r2SCAN run on orthorhombic CaSbO2At [Cmcm] finished: 6p orbital population per At atom (occupied states) = 5.6, centroid of the occupied At 6p PDOS (E_VBM = 0) = -1.75 eV